[r2SCAN+U] Sr2TiMoO6 in C2/m: Ti 3d orbital occupancy per atom = 2.0, centre of gravity of the occupied Ti 3d states with respect to the top of the valence band = -4.58 eV, Mo 4d orbital occupancy per atom = 3.8, centre of gravity of the occupied Mo 4d states with respect to the top of the valence band = -4.07 eV, O 2p orbital occupancy per atom = 5.1, centre of gravity of the occupied O 2p states with respect to the top of the valence band = -3.70 eV
[r²SCAN] Ti2Pt2Cu2InAl in P-4m2: Ti 3d orbital occupancy per atom = 2.9, Ti 3d-band center vs. EF (occupied states) = -2.24 eV, Pt 5d orbital occupancy per atom = 8.9, Pt 5d-band center vs. EF (occupied states) = -4.21 eV, Cu 3d orbital occupancy per atom = 9.7, Cu 3d-band center vs. EF (occupied states) = -3.27 eV